{"compound": "ZrTiSn", "space_group": "P4/nmm, tetragonal", "system": "(101) surface plane, 10.6 Å thick film", "method": "HSE06", "calculated band gap [eV]": 0.0}
{"compound": "CaAuIn", "space_group": "Pnma, orthorhombic", "system": "(100) surface plane, 14.6 Å thick film", "method": "WC", "calculated band gap [eV]": 0.0}
{"compound": "Y2BiSbO8", "space_group": "Cmmm, orthorhombic", "system": "(010) surface plane, 10.8 Å thick film", "method": "r2SCAN", "calculated band gap [eV]": 0.7}
{"compound": "Ti3Zn2Ga", "space_group": "P4/mmm", "system": "(110) surface, 4.0 Å film", "method": "HSE06", "calculated band gap [eV]": 0.0}
{"compound": "Hf2ZrN2", "space_group": "R3m, rhombohedral", "system": "(11-20) surface plane, 11.2 Å thick film", "method": "TASK", "calculated band gap [eV]": 0.0}
{"compound": "TiCoAl4", "space_group": "Amm2, orthorhombic", "system": "(010) surface plane, 7.8 Å thick film", "method": "LDA", "calculated band gap [eV]": 0.0}
{"compound": "In4P3Sb", "space_group": "R3m, rhombohedral", "system": "(11-20) surface plane, 8.5 Å thick film", "method": "HSE06", "calculated band gap [eV]": 1.7}
{"compound": "BaSrPd2P2", "space_group": "P-3m1, trigonal", "system": "(11-20) surface plane, 4.1 Å thick film", "method": "WC", "calculated band gap [eV]": 0.0}
{"compound": "SnS2", "space_group": "R-3m, rhombohedral", "system": "isolated sheet, 2 monolayers", "measured": "SnS2 (P-3m1): band gap 2.27 eV (monolayer)", "method": "LDA", "calculated band gap [eV]": 1.4}
{"compound": "CdZn2S3", "space_group": "Imm2, orthorhombic", "system": "(100) surface plane, 3.9 Å thick film", "method": "PBEsol", "calculated band gap [eV]": 2.5}
{"compound": "SiGe3S4", "space_group": "Cm", "method": "HISS", "calculated band gap [eV]": 0.9}
{"compound": "Ti3Ni4Zn", "space_group": "C2/m", "method": "HSE06", "calculated band gap [eV]": 0.0}